Computed values

amorphous SiO$_2$ slab bearing 4.1 OH per square nanometer of surface, band of the O-H stretch of hydrogen-bonded OH bonded to Si (the lower in wavenumber of 2 such; one mode per cell) at the reacting site before the step O-H* + SiMe3(NEt2) → O-SiMe2(NEt2)* + CH4, 1.5 nm² supercell; rev-vdW-DF2 (remark: one small patch, and a learned potential made the glass); average length of the stretching bonds 0.992 Å